First-principles data

formula  space group  case  theory  result
gallium arsenide  F-43m  periodically ordered alloy containing 1 Te_As per 8 As lattice sites, charge-neutral Ga8As7Te cell with F-43m symmetry, under [111] uniaxial tensile stress, remaining stresses zero  DFT-PBEsol  true tensile stress σ at ε = 15% 10.2 GPa; true tensile stress σ at ε = 16% 10.3 GPa; true tensile stress σ at ε = 17.5% 10.1 GPa; true tensile stress σ at ε = 20% 8.70 GPa
In2O3  Ia-3  bixbyite-type structure, in tension along [111], other stresses relaxed  DFT-PBEsol  true tensile stress σ at ε = 13.8% 13.8 GPa; true tensile stress σ at ε = 15% 13.4 GPa